Simulation summary

* α-cristobalite SiO2(101) surface with 4.9 single silanol groups per nm², band of the Si-O stretch of OH bonded to Si (mixed with the motion of the slab's own bonds; 2 modes per cell) at the reacting site before the step O-HfBr3* + NH3 → O-HfBr2(NH2)* + HBr (earlier: HfBr4 binds at O-H and loses Br as HBr), cell area 1.6 nm²: PBEsol (remark: not checked against measurements; rough, from few k-points) IR intensity per cell summed over both in-plane directions 180 km/mol